Benchmark for Chevrel phase PuMo6Se8

Lattice constant c
- calculated, GGA-PBEsol: 11.87 Å
- experiment: 11.91 Å (rhombohedral, hexagonal axes)

Lattice constant a
- calculated, GGA-PBEsol: 9.272 Å
- experiment: 9.48 Å (rhombohedral, hexagonal axes)